{"formula": "CsScS2", "sg": "P6_3/mmc", "case": "under 6 GPa", "xc": "r2SCAN+D3(BJ)-ATM", "static permittivity": 11.8}
{"formula": "copper zinc silicon sulfide (Cu2ZnSiS4)", "sg": "Pc", "case": "uniaxial strain ∥ [100]: -1%", "xc": "PBEsol", "static permittivity": 9.6}
{"formula": "Cs2Na2Mg4As3P", "sg": "I4mm", "xc": "r2SCAN", "static permittivity": 12.4}
{"formula": "RbPt2Se3", "sg": "R-3m", "xc": "PBEsol", "remark": "doubtful", "static permittivity": 12.2}
{"formula": "Al2S2Se", "sg": "Imm2", "xc": "PBEsol", "remark": "doubtful", "static permittivity": 8.7}
{"formula": "Cu4TiTe4", "sg": "I-42m", "case": "uniaxial strain ∥ [110]: +1.5%", "xc": "PBEsol", "remark": "doubtful", "static permittivity": 14.3}
{"formula": "RbLiZrF6", "sg": "P312", "xc": "r2SCAN", "static permittivity": 5.8}
{"formula": "Cs2SiCl6", "sg": "Fm-3m", "xc": "PBEsol", "static permittivity": 5.5}
{"formula": "CsRbPtH2", "sg": "R3m", "xc": "LDA", "static permittivity": 6.0}
{"formula": "indium monosulfide (InS)", "sg": "Pnnm", "xc": "PBEsol", "static permittivity": 18.8}
{"formula": "RbLiSnCl6", "sg": "P312", "case": "under 1 GPa", "xc": "r2SCAN+D3(BJ)", "static permittivity": 5.4}
{"formula": "ZrTi2O6", "sg": "Cm", "case": "under 2.5 GPa", "xc": "PBEsol", "static permittivity": 33.0}